According to r2SCAN+rVV10, Co(CO)3(NO) adsorbed on bare TiN(100) surface (surface cell area 1.16 nm²) (remark: its electronic state is in doubt; the adsorbed molecule has a nearly broken bond) has a d_min(N_molecule–Ti_surface) of 1.87 angstrom, a d_min(O_molecule–Ti_surface) of 1.91 angstrom, a d_min(Co_molecule–Ti_surface) of 2.92 angstrom, a maximum Co-N bond elongation upon adsorption of 23 % and a q_Bader of the adsorbed molecule of -1.91 e.